crystal, symmetry, system, theory, computed minimum direct band gap [eV]
Na2HgSnSe4, I-4, "(100) face, t_film = 16.8 Å", r2SCAN, 1.681